First-principles data

a-GaZnO (Ga:Zn = 2:1), O atom (neighbours Ga at 1.86 Å (which has 4 O), Zn at 1.98 Å (4 O), Zn at 2.00 Å (5 O)), quenched structure 3, no defects
functional: r2SCAN
remark: not checked against measurements; a learned potential made the glass
initial-state ΔBE(O 1s) vs. the O mean in the defect-free film: -0.57 eV

a-InGaO (In:Ga = 2:1), O atom (bonded to 1 In and 3 Ga; 2.68 Å from the defect) at an O vacancy holding two H (charge 0; as two H on metals; the missing O was bonded to 1 In and 2 Ga; nearest metals Ga at 2.0 Å, Ga at 2.1 Å, In at 2.4 Å, In at 2.9 Å and Ga at 3.6 Å)
functional: r2SCAN
remark: not checked against measurements; a learned potential made the glass; with the core hole its sign may differ
initial-state ΔBE(O 1s) vs. the O mean in the defect-free film: 0.75 eV
change in the atom's initial-state O 1s binding energy on introducing the defect: 0.02 eV

a-InZnO (In:Zn = 1:2), O atom (bonded to 2 In and 2 Zn; 2.77 Å from the defect) at an O vacancy (charge +2; the missing O was bonded to 2 In and 2 Zn; nearest metals Zn at 2.2 Å, In at 2.5 Å, Zn at 2.6 Å, In at 2.6 Å and Zn at 3.3 Å)
functional: r2SCAN
remark: not checked against measurements; a learned potential made the glass; without the cell's charged background, about 0.2 eV higher per unit of positive charge; with the core hole its sign may differ
initial-state ΔBE(O 1s) vs. the O mean in the defect-free film: 0.28 eV
change in the atom's initial-state O 1s binding energy on introducing the defect: 0.14 eV

amorphous InGaZnO4 of low density (5.53 g/cm³), O vacancy holding two H (charge 0)
functional: r2SCAN
remark: not checked against measurements; a learned potential made the glass; with the core hole its sign may differ; some sites aren't minima in HSE06; some sites include a lasting rearrangement of the glass
initial-state O 1s BE shift (avg. over O within 4 Å of the defect vs. same atoms without it, avg. of 8 sites): -0.05 eV
initial-state O 1s core-electron binding energy shift (ΔCEBE) from the same atoms in the defect-free host, averaged over O within 4 Å of the defect, minimum of 8 sites sampled: -0.10 eV
ΔBE(O 1s) (initial state, with defect minus without for the same atoms, mean over O at r ≤ 4 Å from the defect, max over 8 sites): 0.06 eV
1σ of the initial-state O 1s ΔBE across 8 sites (mean over O within 4 Å of the defect, vs. the same atoms without the defect): 0.05 eV

a-GaZnO (Ga:Zn = 1:2), O atom (neighbours Ga at 1.83 Å (which has 4 O), Zn at 1.92 Å (3 O), Zn at 2.03 Å (4 O); 2.67 Å from the defect) at an O vacancy holding one H (charge -1; as H on metal; the missing O was bonded to 1 Ga and 3 Zn; nearest metals Zn at 1.3 Å, Ga at 1.7 Å, Zn at 2.0 Å, Zn at 2.1 Å and Zn at 3.2 Å)
functional: r2SCAN
remark: not checked against measurements; a learned potential made the glass; it may ionize in a larger cell; metals trap two of the electrons, and in HSE06 such forms are almost never as stable as charge +1; without the cell's charged background, about 0.2 eV higher per unit of positive charge; with the core hole its sign may differ
initial-state ΔBE(O 1s) vs. the O mean in the defect-free film: -0.73 eV
change in the atom's initial-state O 1s binding energy on introducing the defect: -0.58 eV

amorphous mixed oxide of indium, gallium and zinc in the atomic proportions 2:3:1, O atom (bonded to 1 In and 2 Ga; 2.65 Å from the defect) at an O vacancy (charge +2; the missing O was bonded to 1 In, 1 Ga and 1 Zn; nearest metals Zn at 2.3 Å, In at 2.4 Å, Ga at 2.6 Å, In at 3.0 Å and In at 3.2 Å)
functional: r2SCAN
remark: not checked against measurements; a learned potential made the glass; includes a lasting rearrangement of the glass; without the cell's charged background, about 0.2 eV higher per unit of positive charge; with the core hole its sign may differ
initial-state ΔBE(O 1s) vs. the O mean in the defect-free film: -0.10 eV
change in the atom's initial-state O 1s binding energy on introducing the defect: -0.14 eV

amorphous In-Zn oxide (In:Zn = 2:1), O atom (bonded to 3 In and 1 Zn; 3.03 Å from the defect) at an O vacancy (charge +2; the missing O was bonded to 4 In; nearest metals In at 2.3 Å, In at 2.4 Å, In at 2.5 Å, In at 2.8 Å and Zn at 3.4 Å)
functional: r2SCAN
remark: not checked against measurements; a learned potential made the glass; without the cell's charged background, about 0.2 eV higher per unit of positive charge; with the core hole its sign may differ
initial-state ΔBE(O 1s) vs. the O mean in the defect-free film: 0.17 eV
change in the atom's initial-state O 1s binding energy on introducing the defect: 0.17 eV

a-GaZnO (Ga:Zn = 1:1), O atom (bonded to 2 Ga and 1 Zn; 2.71 Å from the defect) at interstitial H (charge +1; as a hydroxyl; nearest metals Ga at 2.3 Å, Zn at 2.4 Å, Zn at 2.5 Å, Ga at 2.7 Å and Ga at 2.8 Å)
functional: r2SCAN
remark: not checked against measurements; a learned potential made the glass; without the cell's charged background, about 0.2 eV higher per unit of positive charge; with the core hole its sign may differ
initial-state ΔBE(O 1s) vs. the O mean in the defect-free film: 0.02 eV
change in the atom's initial-state O 1s binding energy on introducing the defect: 0.26 eV

a-Ga2O3, O atom (bonded to 3 Ga; 3.56 Å from the defect) at interstitial H (charge +1; as a hydroxyl; nearest metals Ga at 2.5 Å, Ga at 2.5 Å, Ga at 2.6 Å, Ga at 2.8 Å and Ga at 2.8 Å)
functional: r2SCAN
remark: not checked against measurements; a learned potential made the glass; without the cell's charged background, about 0.2 eV higher per unit of positive charge; with the core hole its sign may differ
initial-state ΔBE(O 1s) vs. the O mean in the defect-free film: -0.17 eV
change in the atom's initial-state O 1s binding energy on introducing the defect: -0.01 eV

a-InZnO (In:Zn = 5:1), O atom (bonded to 3 In; 3.65 Å from the defect) at an O vacancy holding one H (charge -1; as H on metal; the missing O was bonded to 3 In; nearest metals In at 1.7 Å, In at 2.0 Å, In at 2.3 Å, In at 2.9 Å and Zn at 3.4 Å)
functional: r2SCAN
remark: not checked against measurements; a learned potential made the glass; the structure isn't a minimum in HSE06; it may ionize in a larger cell; metals trap two of the electrons, and in HSE06 such forms are almost never as stable as charge +1; without the cell's charged background, about 0.2 eV higher per unit of positive charge; with the core hole its sign may differ
initial-state ΔBE(O 1s) vs. the O mean in the defect-free film: -0.68 eV
change in the atom's initial-state O 1s binding energy on introducing the defect: -0.18 eV

amorphous mixed oxide of indium, gallium and zinc in the atomic proportions 3:2:1, O atom (bonded to 1 In and 2 Ga; 3.47 Å from the defect) at an O vacancy holding two H (charge +2; as one H on metal and a hydroxyl; the missing O was bonded to 1 In, 1 Ga and 1 Zn; nearest metals Zn at 1.9 Å, Ga at 1.9 Å, In at 2.3 Å, Ga at 3.3 Å and In at 3.7 Å)
functional: r2SCAN
remark: not checked against measurements; a learned potential made the glass; without the cell's charged background, about 0.2 eV higher per unit of positive charge; with the core hole its sign may differ
initial-state ΔBE(O 1s) vs. the O mean in the defect-free film: 0.25 eV
change in the atom's initial-state O 1s binding energy on introducing the defect: 0.38 eV

amorphous In-Ga-Zn oxide (In:Ga:Zn = 3:1:1), O atom (bonded to 2 In and 1 Zn; 2.99 Å from the defect) at an O vacancy holding two H (charge +2; as one H on metal and a hydroxyl; the missing O was bonded to 3 In and 1 Zn; nearest metals In at 2.1 Å, In at 2.2 Å, Zn at 2.7 Å, In at 2.7 Å and Zn at 2.9 Å)
functional: r2SCAN
remark: not checked against measurements; a learned potential made the glass; without the cell's charged background, about 0.2 eV higher per unit of positive charge; with the core hole its sign may differ
initial-state ΔBE(O 1s) vs. the O mean in the defect-free film: 0.15 eV
change in the atom's initial-state O 1s binding energy on introducing the defect: 0.09 eV

amorphous In-Ga-Zn oxide (In:Ga:Zn = 5:1:3), O atom (bonded to 3 In and 1 Zn; 3.40 Å from the defect) at an O vacancy with one H 3.8 Å away (charge -1; as H on metal; the missing O was bonded to 1 Ga and 2 Zn; the metals nearest to the vacant site are In at 1.6 Å, In at 1.8 Å, Zn at 1.9 Å, Zn at 3.5 Å and In at 3.6 Å)
functional: r2SCAN
remark: not checked against measurements; a learned potential made the glass; it may ionize in a larger cell; metals trap two of the electrons, and in HSE06 such forms are almost never as stable as charge +1; without the cell's charged background, about 0.2 eV higher per unit of positive charge; with the core hole its sign may differ
initial-state ΔBE(O 1s) vs. the O mean in the defect-free film: 0.16 eV
change in the atom's initial-state O 1s binding energy on introducing the defect: -0.05 eV

a-In2O3, O atom (bonded to 4 In; 3.90 Å from the defect) at an O vacancy with one H 3.3 Å away (charge -1; as H on metal; the missing O was bonded to 3 In; the metals nearest to the vacant site are In at 1.4 Å, In at 1.9 Å, In at 2.3 Å, In at 3.1 Å and In at 3.8 Å)
functional: r2SCAN
remark: not checked against measurements; a learned potential made the glass; metals trap two of the electrons, and in HSE06 such forms are almost never as stable as charge +1; without the cell's charged background, about 0.2 eV higher per unit of positive charge; with the core hole its sign may differ
initial-state ΔBE(O 1s) vs. the O mean in the defect-free film: 0.30 eV
change in the atom's initial-state O 1s binding energy on introducing the defect: 0.06 eV

amorphous mixed oxide of indium, gallium and zinc in the atomic proportions 2:1:1, O atom (bonded to 1 In, 1 Ga and 1 Zn; 2.51 Å from the defect) at an O vacancy holding one H (charge +1; as H on metal; the missing O was bonded to 1 In and 2 Ga; nearest metals Ga at 1.7 Å, Ga at 2.2 Å, In at 2.3 Å, In at 3.0 Å and Zn at 3.4 Å)
functional: r2SCAN
remark: not checked against measurements; a learned potential made the glass; without the cell's charged background, about 0.2 eV higher per unit of positive charge; with the core hole its sign may differ
initial-state ΔBE(O 1s) vs. the O mean in the defect-free film: -0.08 eV
change in the atom's initial-state O 1s binding energy on introducing the defect: 0.36 eV

a-InGaO (In:Ga = 3:1), O atom (bonded to 3 In and 1 Ga; 3.22 Å from the defect) at interstitial H (charge -1; as a hydroxyl; nearest metals Ga at 2.3 Å, In at 2.4 Å, Ga at 2.6 Å, In at 2.6 Å and In at 3.4 Å)
functional: r2SCAN
remark: not checked against measurements; a learned potential made the glass; it may ionize in a larger cell; metals trap two of the electrons, and in HSE06 such forms are almost never as stable as charge +1; without the cell's charged background, about 0.2 eV higher per unit of positive charge; with the core hole its sign may differ
initial-state ΔBE(O 1s) vs. the O mean in the defect-free film: 0.60 eV
change in the atom's initial-state O 1s binding energy on introducing the defect: 0.57 eV